DFT results

compound & space group & theory & result \\
\hline
Y3Si6N11 & P4bm, tetragonal & G0W0@r2SCAN (with r2SCAN's spin-orbit coupling added) & calculated min. direct gap (G0W0, incl. SOC) 4.86 eV; calculated offset of the smallest direct gap above the band gap in G0W0 with SOC 0.05 eV \\
AgZnGaTe3 & I-42d, tetragonal & a fit to the RPA's screening (on r2SCAN's bands) & screening wave vector 1.16 Å⁻¹ \\